First-principles data

Compound; Space group; Theory; Mean atomic volume [Å^3/atom]
Nb₂Ni₅Cu; P4/mmm, no. 123; r2SCAN; 12.2
NaCoTiO₄; Pmmn, no. 59; r2SCAN; 11.4
CaPbBi₂Mn₄Al₂O₁₆; Pm, no. 6; r²SCAN+U+rVV10; 12.1
V₉S₁₁; C2/m, no. 12; r2SCAN; 17.9
Mn₃Pt₄Al; I4/mmm, no. 139; r2SCAN; 14.7
AgVF₆; R3̄, no. 148; r2SCAN; 12.3
Pb₁₅PdZr₄Ti₁₂O₄₈; Cm, no. 8; r²SCANh; 13.4
BiPt₂P₇F₂₄; R3m, no. 160; HSE06+D3; 17.0
NaNi2ScO6; C2/m; r²SCAN+U+rVV10; 12.0
ZnAlSbSe; R3m, no. 160; HSE06+D3; 25.3
Nd₂ZnO₄; P4₂/ncm, no. 138; r2SCAN; 13.5
Rb2K4SeS2; P-3m1; HSE06; 37.2